Computed values

A two-dimensional structure of tantalum disulfide (TaS$_2$) (two layers, parallel, S over S) was studied in r2SCAN+D3(BJ), where its density of states within about 0.2 eV of the Fermi level equals 0.506 states/eV per atom and its binding energy of the two layers equals 0.300 J/m². A two-dimensional structure of niobium diselenide (NbSe$_2$) (two layers, turned 180°, Se over a hollow) was studied in LDA, where its density of states within about 0.2 eV of the Fermi level equals 0.866 states/eV per atom. Within r2SCAN+D3(BJ), a two-dimensional structure of indium(III) telluride (In$_2$Te$_3$) (two layers, turned 180°, Te over Te) is found to have a density of states within about 0.2 eV of the Fermi level of 0.329 states/eV per atom. Within GGA-PBE, a two-dimensional structure of CdSiSeTe$_2$ (remark: doubtful) is found to have a density of states within about 0.2 eV of the Fermi level of 0.373 states/eV per atom. Within GGA-PBE, a two-dimensional structure of HfSeTe (two layers, turned 180°, Te over Te) is found to have a density of states within about 0.2 eV of the Fermi level of 0.221 states/eV per atom. A two-dimensional structure of TiSSe (two layers, parallel, S over Ti) was studied in PBE+D3(BJ), where its density of states within about 0.2 eV of the Fermi level equals 0.248 states/eV per atom and its binding energy of the two layers equals 0.439 J/m². A two-dimensional structure of NbNI (two layers, turned 180°, I over I) was studied in rev-vdW-DF2, where its density of states within about 0.2 eV of the Fermi level equals 0.545 states/eV per atom. A two-dimensional structure of niobium disulfide (NbS$_2$) (two layers, turned 180°, S over a hollow) was studied in vdW-DF-cx, where its density of states within about 0.2 eV of the Fermi level equals 0.821 states/eV per atom.